DFT-r2SCAN gives orthorhombic MoTi4GeSi2 (Cmmm) a N(E) within ~0.4 eV of EF of 0.679 states/eV per atom and a total energy with respect to the Imm2-ordered phase of -62.88 meV per atom.
MGGAC predicts that hexagonal Mn3GeSn2 (P6/mmm) (spin-polarized, FM) has a N(E) within ~0.4 eV of EF of 0.643 states/eV per atom, a spin polarization near the Fermi level of -30.39 % and a largest local magnetic moment (spin contribution) of 3.348 Bohr magnetons.
DFT (LDA) predicts that trigonal NbSi2C3 (P3m1) (external pressure of 9 GPa) has a N(E) within ~0.4 eV of EF of 0.235 states/eV per atom.
DFT-r2SCAN gives orthorhombic PdCN2 (Cmcm) (lattice fixed to that of NiCN2) (remark: doubtful: a missing or small moment may come from starting with too little spin, or none) a N(E) within ~0.4 eV of EF of 0.284 states/eV per atom.